DFT results

Q: What does LDA give for a sheet of NbSe2I2 in C2/m (1 layer) (remark: doubtful: it includes the strain energy of another functional's geometry)?
A: The formation energy per atom is -0.8 eV atom⁻¹.

Task: estimate the r²SCAN result for Ti2NbAl3 in Cmmm.
Answer: formation energy per atom -0.4 eV atom⁻¹

Task: estimate the BLYP result for MgTiCuIn in No. 99 (remark: doubtful: it includes the strain energy of another functional's geometry).
Answer: formation energy per atom -0.1 eV atom⁻¹

Q: What does r2SCAN-L give for SrRh2 in No. 194 (remark: doubtful: it includes the strain energy of another functional's geometry)?
A: The formation energy per atom is -0.3 eV atom⁻¹.

Task: estimate the PET-OMat-S (machine-learned potential) result for Pd3PtNi4Sn8 in No. 107.
Answer: formation energy per atom -0.2 eV atom⁻¹

Task: estimate the MACE-MPA-0 (machine-learned potential) result for Hf7TiTa4Fe4 in No. 12.
Answer: formation energy per atom -0.1 eV atom⁻¹

Q: What does PBEsol give for In2GaTe2Se in No. 107?
A: The formation energy per atom is -0.3 eV atom⁻¹.

Q: What does SevenNet-l3i5 (machine-learned potential) give for La4B2O5 in No. 12?
A: The formation energy per atom is -2.5 eV atom⁻¹.